Crystal, System, Functional, Remark, "C 1s BE (vs. E_vac of the adsorbate-free surface, one-point calibration to experiment) [eV]"
"SiO2 (amorphous, 4.1 surface OH per nm²)", "C atom (in a molecule with no bond to the surface; bonded to 3 H and Hf) of intact adsorbed Hf(MeCp)2Me(OMe), coverage 0.69 × 10¹⁴ cm⁻²", r²SCAN ΔSCF on r²SCAN+rVV10 geometries, "its lab check passed, but had no case like this; one small patch, and a learned potential made the glass; the surface is metastable, as it has a lower form", 288.55